Simulation summary

Within DFT (r2SCAN), BaV10S16 (P-1) is found to have a states at the Fermi level per eV per atom of its element (Ba 5d) of 0.011, a states at the Fermi level per eV per atom of its element (V 3d) of 0.35 and a states at the Fermi level per eV per atom of its element (S 3p) of 0.075.
La6Ag3N2 (I4/mmm) was studied in DFT (r2SCAN), where its volume equals 27.8 Å³ per atom.
Within r²SCAN+rVV10, C14H16O4Se (C2/c) is found to have an electrons per atom (filled shells, Se 4p) of 2.8 and a band centre from the valence band top (filled shells, Se 4p) of -4.34 eV.
Within r²SCAN+U+rVV10, VI2·2H2O (P-1) is found to have a field gradient Vzz (V) of -4.80 ×10²¹ V/m², a field gradient's asymmetry (V) of 0.15, a quadrupole coupling size (V) of 6.03 MHz, a highest NQR line (V) of 1.29 MHz, a field gradient Vzz (O) of -15.3 ×10²¹ V/m² and a field gradient's asymmetry (O) of 0.66.
Within DFT (r2SCAN), ScPt2Zn (I4/mmm) is found to have a volume of 15.6 Å³ per atom.
Within DFT (r2SCAN), Y3ZrIn4 (P4/mmm) is found to have a magnetisation of 0.044 T and a spin polarisation at Fermi level of -14 %.
Mo2Pd6Pt (C2/m) was studied in DFT (r2SCAN), where its volume equals 14.9 Å³ per atom.
Within r²SCAN shifted to the HSE06 gap, RaCm2F8 (C2/m) is found to have an onset of direct absorption at 1 per μm of 7.17 eV, a calculated onset above band gap of 0.19 eV, an onset of direct absorption at 10 per μm of 7.47 eV, a direct absorption at 589 nm of 0.00 per μm and an efficiency of an ideal solar cell 0.5 μm thick by direct absorption of 0.0 %.
Ce3BeCrS7 (P63) was studied in DFT (r2SCAN), where its field gradient Vzz (Be) equals 0.06 ×10²¹ V/m², its field gradient's asymmetry (Be) equals 0.00, its quadrupole coupling size (Be) equals 0.077 MHz, its highest NQR line (Be) equals 0.039 MHz, its field gradient Vzz (Cr) equals -0.82 ×10²¹ V/m² and its field gradient's asymmetry (Cr) equals 0.00.
Within DFT (r2SCAN), La2MgZn4Si3 (P-4m2) is found to have an absorption of a small sphere in water (400 to 700 nm) of 11 μm²/μm³ and an absorption of a small sphere in water (700 to 1350 nm) of 5.0 μm²/μm³.
C12H10Na2O6P2 (C2/c) was studied in r²SCAN+rVV10, where its mean Bader basin volume (Na) equals 8.4 Å³, its mean Bader basin volume (H) equals 5.3 Å³, its mean Bader basin volume (C) equals 11.4 Å³, its mean Bader basin volume (P) equals 3.4 Å³ and its mean Bader basin volume (O) equals 18.0 Å³.
YCoIn (C2/m) was studied in DFT (r2SCAN), where its nearest neighbours (Co–Co) equals 2.31 Å, its nearest neighbours (Co–In) equals 2.65 Å and its nearest neighbours (Y–Co) equals 2.70 Å.
Within DFT (r2SCAN), YCoIn2 (Cmcm) is found to have an electrons per atom (filled shells, In 5p) of 2.3 and a band centre from the Fermi level (filled shells, In 5p) of -2.76 eV.
Nb3VRu2 (Cmmm) was studied in DFT (r2SCAN), where its mean Bader basin volume (Nb) equals 14.6 Å³, its mean Bader basin volume (V) equals 12.2 Å³ and its mean Bader basin volume (Ru) equals 19.0 Å³.
Within DFT (r2SCAN), TiAgAu (P4/nmm) is found to have a width of hyperbolic range of 0.00 eV and a mean interband ε2 from 800 to 2500 nm of 36.
Within DFT (r2SCAN), Cs2LiYF6 (Fm-3m) is found to have an energy above hull of 31 meV/atom, a cohesive energy of 4.82 eV/atom and a density of 4.64 g/cm³.